Calculated properties

We ran r2SCAN+rVV10 on the (010) surface of VCr [Cmmm] (6.2 Å film) (remark: doubtful: it includes the strain energy of another functional's geometry) and found that its surface energy σ is 3.4 J m-2. When CdZn₄S₂Te₃ (11-20) [R3m] (8.3 Å film) is calculated with PET-OMAD-S (machine-learned potential), the surface energy σ is 0.3 J m-2. When CoPt₂ (10-10) [P-62m] (18.9 Å film) is calculated with HSE06 hybrid DFT (remark: doubtful: it includes the strain energy of another functional's geometry), the surface energy σ is 0.9 J m-2. We ran GGA-PBEsol on the (110) surface of Mn3Fe3Ni4 [P4/mmm] (3.5 Å film) and found that its surface energy σ is 2.7 J m-2. We ran HSE06 hybrid DFT on the (0001) surface of Sc4Co2Au [R-3m] (7.1 Å film) (remark: doubtful: it includes the strain energy of another functional's geometry) and found that its surface energy σ is 1.3 J m-2. We ran r2SCAN meta-GGA on TiNb₄C₄ (001) [I4/m] (6.7 Å film) and found that its surface energy σ is 1.8 J m-2. We ran r2SCAN meta-GGA on SrGaSiH (11-20) [P3m1] (4.2 Å film) and found that its surface energy σ is 0.9 J m-2. When BaRhPd₂Ga₄ (11-20) [R-3m] (10.6 Å film) is calculated with vdW-DF-cx (remark: doubtful: it includes the strain energy of another functional's geometry), the surface energy σ is 1.2 J m-2.